Calculated properties

## Pt2SeS (P42)
SCAN results
remark: doubtful: it includes the strain energy of another functional's geometry
mixing energy relative to PtS and PtSe in the P42/m structure: 31.95 meV/atom